## gas-phase addition MoO2(acac)2 + SiH2Cl2 → MoO(SiH2ClO)(acac)2Cl, acac: acetylacetonate
ωB97M-V//ωB97X-D3(BJ) (ωB97X-V for some structures) results
remark: not checked against measurements
ΔH of reaction at 298 K: -5.3 kJ mol⁻¹
ΔG$_r$ at 1 bar and 100 °C: 60.7 kJ mol⁻¹
ΔG$_r$ at 1 bar and 200 °C: 79.3 kJ mol⁻¹
ΔG$_r$ at 1 bar and 300 °C: 97.9 kJ mol⁻¹
ΔG$_r$ at 1 bar and 400 °C: 116.4 kJ mol⁻¹

## iPrOH adsorbed on fluorinated rutile SnO2(110), with 4.7 terminal F and 4.7 bridging F per nm², coverage 0.78 per nm², intact
r2SCAN+rVV10 results
shortest O_ads–Sn_surf bond distance: 2.21 Å
O-H(ads)···F hydrogen bond length (shortest, H···F): 1.73 Å
largest change in carbon-oxygen bond length on adsorption: 0.047 Å
largest change in oxygen-hydrogen bond length on adsorption: 0.020 Å

## Al(Me-amd)Cl₂* → AlCl₂* + Me-amd* on Al/Ru-terminated RuAl(110), Me-amd: N,N'-dimethylacetamidinate
optB88-vdW//rev-vdW-DF2 results
remark: this method puts whole depositions too far uphill
energy change of the surface reaction, each species adsorbed on its own: 0.21 eV

## HfSiO$_4$ (I4$_1$/amd), titanium-phosphorus pair (Ti$_{\mathrm{Hf}}$–P$_{\mathrm{Si}}$), charge +1, atom: O with 1 P at 1.53 Å, 1 Hf at 2.18 Å and 1 Ti at 2.43 Å, 1.5 Å from the defect
HSE06 ΔSCF on r2SCAN geometries results
remark: such values missed their lab check
O 1s core-level shift (CLS) referenced to the ideal bulk crystal: 1.12 eV

## GaF$_3$(01$\bar{1}$2) surface at a six-coordinate site, reaction Ga(C2H5)2* + F* + Zn(C2H5)2(g) → Ga(C2H5)3* + ZnF(C2H5)(g) at a top Ga atom (originally bonded to 6 F), 2.01 nm^2 surface supercell
HSE06-D3(BJ)//r2SCAN+rVV10 results
remark: not checked against measurements; a state may be metastable
ligand-uptake reaction energy: -0.08 eV

## Si-rich hydrogenated amorphous silicon nitride (a-SiN:H, 13 at.% H, Si$_{52}$N$_{56}$H$_{16}$ supercell), reaction Si-H + NH3 → Si-NH2 + H2 of one molecule with one Si-H bond, 1.49 Å bond taken as typical, attacked Si (1 H, 2 N, 1 Si), leaving H (1 Si)
transition-state theory on r2SCAN+rVV10 results
remark: not checked against measurements; the glass is a bond-switching model; a higher saddle may lie on the way; no tunnelling or back reaction
log10 of the pre-exponential factor in s⁻¹ at 900 °C, including the zero-point contribution: 13.7

## a-InGaZnO (In:Ga:Zn = 4:1:1), O atom (bonded to 2 In and 1 Zn; 3.28 Å from the defect) at an O vacancy holding one H (charge +1; as H on metal; the missing O was bonded to 3 In; nearest metals In at 2.1 Å, In at 2.3 Å, In at 2.5 Å, In at 3.1 Å and In at 3.2 Å)
LAK on r2SCAN geometries results
remark: such values missed their lab check; a learned potential made the glass
¹⁷O quadrupole coupling constant (C_Q): 3.99 MHz

## β-Si$_3$N$_4$(0001) with NH$_2$ and NH coverages of 6.0 and 6.0 nm⁻², etch step (*N)SiF3 + H2S(g) → *NH + SiF3(SH)(g) (H2S breaking the last Si-N back bond; once the site has reacted with 2 HF; the site also has a dative bond), supercell cross-section 1.50 nm²
r2SCAN+rVV10 results
remark: not checked against measurements; other bonds change too; the reference surface relaxed to a lower form
ΔE (separated reactants → separated products): 0.39 eV
adsorbed product complex energy with respect to the isolated reactants: -0.44 eV
energy required to desorb the volatile reaction product: 0.83 eV

## InAlP$_2$:Be (P-4m2, 12.5% of Al sites, [Be] = 1.4×10²¹ cm⁻³), ordered alloy, neutral dopants in a periodic supercell, undoped r2SCAN lattice parameters, without SOC
DFT (r2SCAN) results
remark: the same calculation in HSE06 missed its lab check
hole conductivity effective mass: 0.690 m₀
ω$_p$ (unscreened): 1.65 eV

## zircon-type ZrSiO$_4$, hydrogen-phosphorus pair (H$_{\mathrm{i}}$–P$_{\mathrm{Si}}$), charge -1, spin 1/2, about C1 symmetry, nucleus: P with 1 H at 1.38 Å and 4 O at 1.58 to 1.71 Å, part of the defect, 3.83 Å from the atom with the most spin
PBEsol on HSE06 geometries results
remark: this charge is never the stable one; the isotropic part lacks core polarization; in a test radical the isotropic part was over 25% off the all-electron value
isotropic ³¹P hyperfine coupling constant: 14.0 MHz
dipolar ³¹P hyperfine coupling T (A∥ = A$_{iso}$ + 2T): 4.15 MHz

## fcc Rh Σ11 (113)[1$\bar{1}$0] symmetric tilt grain boundary containing V solute, A = 0.84 nm² per solute
RPBE results
remark: only its sign in r2SCAN was checked against measurements
solute-induced change in the work of separation per solute atom in the Rice-Wang model, lowest-energy site on either fracture surface (negative = embrittling): -0.08 eV

## single Ga atom on freestanding 1H-WS$_2$ monolayer with two adjacent S vacancies in the top S layer, adsorbed from above
r2SCAN+rVV10 results
remark: this method missed its lab check
height above the mid-plane of the sheet: 2.54 Å

## CH$_2$CHCH* → CHCHCH* + H* on the Si-terminated Mo$_5$Si$_3$(110) surface
harmonic transition-state theory on rev-vdW-DF2 results
remark: this method missed its lab check on barriers
base-10 logarithm of the forward reaction rate constant in s⁻¹ at 200 °C: 5.0
base-10 logarithm of the forward reaction rate constant in s⁻¹ at 300 °C: 6.5
base-10 logarithm of the forward reaction rate constant in s⁻¹ at 400 °C: 7.5
log10 of the site-normalized backward rate constant in s⁻¹ at unit coverages, 300 °C: 4.4

## O on N's site with added H near the interface of Al2O3 on GaN(0001), 6.2 Å deep in GaN, interface 2, N-face (000$\bar{1}$) GaN/Al$_2$O$_3$
DFT (r2SCAN) results
remark: one site in one model; shallow levels aren't counted; the passivant doesn't stay bonded at the defect
most stable defect charge state with the Fermi energy at the valence-band maximum of GaN: 2 e
equilibrium charge state with E$_F$ at the conduction band edge of GaN: 0.00 e

## In$_2$O$_3$ (amorphous), In atom (bonded to 5 O at 2.06 to 2.23 Å), melt-quench model no. 5, without defects
DFT (r2SCAN) results
remark: such values missed their lab check, which had only other elements; a learned potential made the glass
¹¹⁵In C_Q: -255 MHz
EFG asymmetry parameter η: 0.84

## solid Re(C5H4I)(CO)3 (C5H4I has SMILES Ic1cc[cH-]c1), molecular crystal, P212121, Z = 4 (primitive cell)
rev-vdW-DF2 results
remark: this method missed its lab check on differences between like compounds; probably too high, as the crystal has no thermal expansion or disorder; a very soft mode may overstate the entropy and pressure
molar entropy of sublimation at T = 298 K and p = 1 bar: 213 J/(mol K)